Relaxed structures from a DFT study of these cases:
- H2 adsorbed on amorphous Al2O3 with 7.2 OH per nm², carrying the product of Ru(chd)(CO)3 → Ru(chd)(CO)2* + CO
- the reaction Ru(chd)(CO)2* + H2 → Ru(chd)(CO)2(H2) (which leaves the surface) on amorphous Al2O3 with 7.2 OH per nm², carrying the product of Ru(chd)(CO)3 → Ru(chd)(CO)2* + CO
- the reaction Ru(chd)(CO)2* + H2 → RuH(CO)2(chd·H)* (and then RuC8H10O2 leaves to the gas) on amorphous Al2O3 with 7.2 OH per nm², carrying the product of Ru(chd)(CO)3 → Ru(chd)(CO)2* + CO
- the reaction Ru(chd)(CO)2* + H2 → Ru(chd)(CO)(H2)* + CO on amorphous Al2O3 with 7.2 OH per nm², carrying the product of Ru(chd)(CO)3 → Ru(chd)(CO)2* + CO

They can include metastable forms and reference structures, such as a clean host or a free molecule. Learned potentials proposed many of the starting structures, and made any amorphous part.

A slab (36 Al, 8 C, 24 H, 63 O and 1 Ru atoms), relaxed in r2SCAN+rVV10 with the first 52 atoms held:
132
Lattice="10.3634 0 0 -0.0736 10.699 0 0 0 30" pbc="T T F"
H 0.559 4.656 6
H 9.607 0.713 6.198
H 5.632 10.403 6.731
O 0.467 5.129 6.828
O 9.748 10.666 6.761
H 9.216 6.821 7.071
O 5.081 10.394 7.52
H 5.85 3.325 7.611
H 1.074 0.032 7.696
O 8.667 6.339 7.703
O 9.895 2.857 7.856
O 7.309 9.059 7.923
O 7.394 1.112 8.008
O 5.21 2.731 8.013
O 2.407 3.369 8.13
Al 9.449 4.684 8.081
Al 1.776 5.05 8.104
O 2.843 6.349 8.106
Al 8.641 10.293 8.097
O 1.708 0.529 8.281
Al 1.059 2.227 8.485
Al 5.694 1.061 8.626
O 7.882 4.029 8.639
O 9.609 8.793 8.656
Al 8.473 2.212 8.85
Al 5.698 9.097 8.78
Al 8.071 7.672 8.858
O 3.776 9.044 9.201
Al 3.864 3.176 9.336
O 0.419 4.942 9.326
O 9.387 0.712 9.424
Al 3.141 7.388 9.432
O 4.031 1.361 9.509
O 6.329 7.542 9.528
Al 2.936 10.63 9.5
O 5.972 10.427 9.972
Al 6.879 4.149 10.114
O 0.801 2.328 10.245
O 5.134 4.168 10.174
Al 10.305 8.272 10.16
O 1.593 7.613 10.329
O 9.011 7.104 10.36
O 7.605 2.534 10.503
O 2.728 4.054 10.619
Al 0.226 0.58 10.739
O 4.096 6.629 10.674
Al 0.954 4.024 10.782
O 1.936 10.629 10.955
O 7.274 5.504 11.122
Al 5.875 6.843 11.183
O 9.971 9.604 11.252
Al 4.009 4.947 11.604
Al 5.883 10.12 11.643
Al 8.891 5.926 11.704
O 10.07 4.557 11.959
Al 8.006 1.816 12.093
Al 1.992 7.279 12.078
O 9.728 1.312 12.206
O 6.372 8.449 12.194
O 4.382 10.536 12.507
O 6.877 0.552 12.579
O 2.475 5.653 12.561
O 5.234 5.975 12.617
O 0.289 7.447 12.679
Al 2.547 10.4 12.685
O 4.493 3.604 12.816
Al 10.096 9.148 12.903
O 2.755 8.529 13.065
O 7.6 3.113 13.18
O 2.3 1.441 13.296
O 8.63 5.941 13.509
O 0.895 10.239 13.527
Al 0.373 1.227 13.723
Al 3.501 2.552 13.796
Al 6.012 3.33 13.825
Al 9.706 4.354 13.837
Al 7.074 8.516 13.876
Al 5.346 0.222 14.05
O 8.824 8.626 13.966
Al 2.258 5.392 14.289
Al 5.148 6.146 14.319
O 0.218 2.892 14.365
O 5.041 1.9 14.5
Al 9.962 7.059 14.455
O 0.563 5.533 14.555
H 1.605 3.338 14.83
O 2.57 3.715 14.793
O 6.498 7.151 14.803
O 6.609 9.988 14.785
O 6.039 4.724 14.934
O 3.501 6.547 14.875
Al 2.861 8.343 14.921
O 3.86 9.965 14.93
O 9.438 0.834 14.957
Al 7.657 5.641 15.1
O 1.007 8.065 15.192
O 8.646 4.169 15.345
Al 8.029 10.658 15.688
Al 9.217 2.515 15.781
O 8.868 6.771 15.94
H 3.848 10.229 15.878
H 2.385 0.906 16.091
H 0.851 8.263 16.125
O 7.584 1.607 16.249
H 8.587 7.629 16.33
O 3.057 8.389 16.729
O 8.495 9.401 16.803
H 7.078 1.76 17.051
H 3.083 7.521 17.134
C 2.488 0.915 17.177
H 3.961 2.474 17.265
O 10.081 2.536 17.275
H 0.582 10.395 17.365
H 2.305 3.009 17.511
H 10.177 3.372 17.73
H 8.156 9.479 17.698
C 3.018 2.214 17.755
C 1.459 0.218 17.879
H 0.279 7.309 18.122
C 5.111 10.405 18.203
O 6.259 0.155 18.283
Ru 3.334 9.92 18.347
H 0.793 7.786 18.378
C 1.625 0.104 19.268
C 3.201 2.101 19.276
H 4.233 2.321 19.56
C 3.654 8.615 19.661
C 2.845 0.71 19.761
H 2.574 2.836 19.796
H 0.861 10.237 19.882
O 3.866 7.843 20.49
H 3.083 0.522 20.804

A slab (36 Al, 8 C, 22 H, 63 O and 1 Ru atoms), relaxed in r2SCAN+rVV10 with the first 52 atoms held:
130
Lattice="10.3634 0 0 -0.0736 10.699 0 0 0 30" pbc="T T F"
H 0.559 4.656 6
H 9.607 0.713 6.198
H 5.632 10.403 6.731
O 0.467 5.129 6.828
O 9.748 10.666 6.761
H 9.216 6.821 7.071
O 5.081 10.394 7.52
H 5.85 3.325 7.611
H 1.074 0.032 7.696
O 8.667 6.339 7.703
O 9.895 2.857 7.856
O 7.309 9.059 7.923
O 7.394 1.112 8.008
O 5.21 2.731 8.013
O 2.407 3.369 8.13
Al 9.449 4.684 8.081
Al 1.776 5.05 8.104
O 2.843 6.349 8.106
Al 8.641 10.293 8.097
O 1.708 0.529 8.281
Al 1.059 2.227 8.485
Al 5.694 1.061 8.626
O 7.882 4.029 8.639
O 9.609 8.793 8.656
Al 8.473 2.212 8.85
Al 5.698 9.097 8.78
Al 8.071 7.672 8.858
O 3.776 9.044 9.201
Al 3.864 3.176 9.336
O 0.419 4.942 9.326
O 9.387 0.712 9.424
Al 3.141 7.388 9.432
O 4.031 1.361 9.509
O 6.329 7.542 9.528
Al 2.936 10.63 9.5
O 5.972 10.427 9.972
Al 6.879 4.149 10.114
O 0.801 2.328 10.245
O 5.134 4.168 10.174
Al 10.305 8.272 10.16
O 1.593 7.613 10.329
O 9.011 7.104 10.36
O 7.605 2.534 10.503
O 2.728 4.054 10.619
Al 0.226 0.58 10.739
O 4.096 6.629 10.674
Al 0.954 4.024 10.782
O 1.936 10.629 10.955
O 7.274 5.504 11.122
Al 5.875 6.843 11.183
O 9.971 9.604 11.252
Al 4.009 4.947 11.604
Al 5.883 10.12 11.643
Al 8.892 5.927 11.704
O 10.07 4.557 11.958
Al 8.005 1.816 12.093
Al 1.991 7.279 12.078
O 9.728 1.312 12.205
O 6.371 8.449 12.195
O 4.382 10.535 12.51
O 6.877 0.551 12.579
O 2.477 5.653 12.562
O 5.233 5.976 12.618
O 0.287 7.444 12.676
Al 2.546 10.4 12.684
O 4.493 3.604 12.816
Al 10.098 9.146 12.902
O 2.753 8.529 13.067
O 7.599 3.113 13.179
O 2.301 1.441 13.297
O 8.629 5.94 13.509
O 0.895 10.241 13.524
Al 0.374 1.228 13.721
Al 3.502 2.552 13.797
Al 6.012 3.33 13.825
Al 9.707 4.355 13.836
Al 7.074 8.516 13.876
O 8.824 8.625 13.963
Al 5.348 0.22 14.052
Al 2.259 5.392 14.29
Al 5.147 6.147 14.32
O 0.22 2.893 14.362
O 5.042 1.899 14.5
Al 9.959 7.057 14.454
O 0.564 5.535 14.554
H 1.605 3.339 14.829
O 2.571 3.715 14.794
O 6.497 7.151 14.804
O 6.613 9.989 14.788
O 6.038 4.725 14.934
O 3.499 6.55 14.879
Al 2.857 8.344 14.924
O 3.867 9.956 14.936
O 9.441 0.835 14.956
Al 7.656 5.64 15.1
O 0.998 8.072 15.184
O 8.647 4.168 15.343
Al 8.034 10.659 15.689
Al 9.221 2.516 15.781
O 8.867 6.768 15.938
H 3.861 10.218 15.886
H 2.383 0.904 16.105
H 0.825 8.327 16.099
O 7.591 1.608 16.252
H 8.589 7.625 16.333
O 3.023 8.394 16.737
O 8.514 9.403 16.803
H 7.087 1.759 17.054
H 3.059 7.528 17.143
C 2.507 0.919 17.188
H 3.987 2.474 17.235
O 10.092 2.538 17.27
H 0.587 10.426 17.419
H 2.339 3.016 17.519
C 3.055 2.219 17.748
H 10.188 3.373 17.727
H 8.157 9.475 17.691
C 1.481 0.239 17.914
C 5.135 10.384 18.185
O 6.29 0.122 18.265
Ru 3.355 9.925 18.349
C 1.672 0.131 19.299
C 3.275 2.109 19.265
H 4.317 2.313 19.522
C 3.672 8.623 19.669
C 2.909 0.726 19.765
H 2.673 2.856 19.797
H 0.915 10.275 19.93
O 3.888 7.86 20.505
H 3.165 0.542 20.805

A molecule (8 C, 10 H, 2 O and 1 Ru atoms), relaxed in r2SCAN+rVV10:
21
pbc="F F F"
Ru 0.291 -1.27 -0.356
C 0.378 1.535 1.1
C 0.394 1.891 -0.386
C 0.023 0.69 -1.226
C -1.33 0.117 -0.961
C -1.481 -0.094 0.512
C -0.548 0.392 1.384
H 0.05 2.387 1.71
H 1.381 1.29 1.454
H -0.3 2.721 -0.577
H 1.384 2.25 -0.672
H 0.26 0.792 -2.281
H -2.214 0.455 -1.515
H -2.276 -0.738 0.87
H -0.625 0.074 2.42
C 2.036 -1.246 0.223
O 3.132 -1.214 0.574
C -0.016 -3.054 0.247
O -0.172 -4.142 0.58
H 0.939 -1.854 -1.681
H -1.305 -0.982 -1.419
